crystal	space group	functional	result
In4BiTe2	C2/m	r2SCAN+rVV10	DOS-weighted average of E − EF over occupied Bi 6p states -2.84 eV; tellurium 5s occupation number per atom 1.7; DOS-weighted average of E − EF over occupied Te 5s states -11.68 eV; tellurium 5p occupation number per atom 4.2; DOS-weighted average of E − EF over occupied Te 5p states -3.27 eV
Sc4ZnGeC2	P-6m2	r2SCAN meta-GGA	DOS-weighted average of E − EF over occupied Ge 4p states -2.13 eV; carbon 2p occupation number per atom 3.5; DOS-weighted average of E − EF over occupied C 2p states -2.11 eV
BaLaPtTe3	Cmcm	r2SCAN+rVV10	DOS-weighted average of E − EF over occupied Pt 5d states -2.63 eV; tellurium 5s occupation number per atom 1.7; DOS-weighted average of E − EF over occupied Te 5s states -10.90 eV; tellurium 5p occupation number per atom 4.7; DOS-weighted average of E − EF over occupied Te 5p states -2.55 eV
Y6Sb3As2Te	C2/m, No. 12	r2SCAN+rVV10	DOS-weighted average of E − EF over occupied As 4s states -11.04 eV; arsenic 4p occupation number per atom 4.0; DOS-weighted average of E − EF over occupied As 4p states -2.95 eV; tellurium 5s occupation number per atom 1.6; DOS-weighted average of E − EF over occupied Te 5s states -12.58 eV; tellurium 5p occupation number per atom 4.5
Y6C2Se3S	C2/m, No. 12	r2SCAN meta-GGA	DOS-weighted average of E − EF over occupied S 3p states -5.33 eV
BaEuMnS3	Cmcm, No. 63	r2SCAN+rVV10	DOS-weighted average of E − EF over occupied Mn 3d states -3.84 eV; sulfur 3p occupation number per atom 5.0; DOS-weighted average of E − EF over occupied S 3p states -3.80 eV
Sr2MnGaTe5	Cmc21	r2SCAN+rVV10	DOS-weighted average of E − EF over occupied Te 5s states -10.67 eV; tellurium 5p occupation number per atom 4.8; DOS-weighted average of E − EF over occupied Te 5p states -2.11 eV
Tl2Cr3S6	C2/m	r2SCAN meta-GGA	DOS-weighted average of E − EF over occupied S 3p states -2.83 eV
KAg2MoCl8	P-1, No. 2	r2SCAN+U+rVV10	DOS-weighted average of E − EF over occupied Cl 3p states -2.75 eV
La3CSe2	Fddd, No. 70	r2SCAN+rVV10	DOS-weighted average of E − EF over occupied Se 4p states -3.96 eV
Y2Co2Ge2C	C2/m, No. 12	r2SCAN meta-GGA	DOS-weighted average of E − EF over occupied Ge 4p states -3.27 eV; carbon 2p occupation number per atom 3.2; DOS-weighted average of E − EF over occupied C 2p states -4.25 eV
La6MgTe8	Fm-3m, No. 225	r2SCAN+rVV10	DOS-weighted average of E − EF over occupied Te 5p states -3.56 eV
Sn3SbSe2	Pnma, No. 62	r2SCAN+rVV10	DOS-weighted average of E − EF over occupied Sb 5p states -3.25 eV; selenium 4p occupation number per atom 4.5; DOS-weighted average of E − EF over occupied Se 4p states -3.38 eV
La6BiP2S3	C2/m, No. 12	r2SCAN+rVV10	DOS-weighted average of E − EF over occupied Bi 6p states -2.16 eV; phosphorus 3p occupation number per atom 3.8; DOS-weighted average of E − EF over occupied P 3p states -2.61 eV; sulfur 3p occupation number per atom 4.6; DOS-weighted average of E − EF over occupied S 3p states -4.42 eV
RbPbCo2Cl8	R-3, No. 148	r2SCAN+U+rVV10	DOS-weighted average of E − EF over occupied Co 3d states -3.27 eV; chlorine 3p occupation number per atom 5.5; DOS-weighted average of E − EF over occupied Cl 3p states -2.01 eV
Y3ScCSb2	Immm, No. 71	r2SCAN meta-GGA	DOS-weighted average of E − EF over occupied Sb 5s states -10.06 eV; antimony 5p occupation number per atom 3.9; DOS-weighted average of E − EF over occupied Sb 5p states -3.29 eV
BiMnSn2Se5	Cmc21, No. 36	r2SCAN+rVV10	DOS-weighted average of E − EF over occupied Sn 5s states -5.73 eV; tin 5p occupation number per atom 1.9; selenium 4p occupation number per atom 4.5; DOS-weighted average of E − EF over occupied Se 4p states -2.53 eV
Hf4C2BiP	P-6m2, No. 187	r2SCAN meta-GGA	DOS-weighted average of E − EF over occupied Bi 6p states -3.82 eV; phosphorus 3p occupation number per atom 3.8; DOS-weighted average of E − EF over occupied P 3p states -3.21 eV
La6SnTe5	C2/m, No. 12	r2SCAN+rVV10	DOS-weighted average of E − EF over occupied Sn 5p states -1.60 eV; tellurium 5s occupation number per atom 1.6; DOS-weighted average of E − EF over occupied Te 5s states -12.17 eV; tellurium 5p occupation number per atom 4.4; DOS-weighted average of E − EF over occupied Te 5p states -3.92 eV
Sb3SeS3	P-1	r2SCAN+rVV10	DOS-weighted average of E − EF over occupied S 3p states -3.60 eV
In5Bi2Te	Cm, No. 8	r2SCAN+rVV10	DOS-weighted average of E − EF over occupied Bi 6p states -2.81 eV; tellurium 5s occupation number per atom 1.7; DOS-weighted average of E − EF over occupied Te 5s states -11.55 eV; tellurium 5p occupation number per atom 4.2; DOS-weighted average of E − EF over occupied Te 5p states -3.20 eV
Ca3SnBi4	Pmn21, No. 31	r2SCAN+rVV10	DOS-weighted average of E − EF over occupied Bi 6p states -2.15 eV
Yb4Rh7As6	Im-3m, No. 229	r2SCAN meta-GGA	DOS-weighted average of E − EF over occupied As 4s states -11.98 eV; arsenic 4p occupation number per atom 3.4; DOS-weighted average of E − EF over occupied As 4p states -4.25 eV
Rb6LuS4	P63mc, No. 186	r2SCAN+rVV10	DOS-weighted average of E − EF over occupied S 3p states -4.02 eV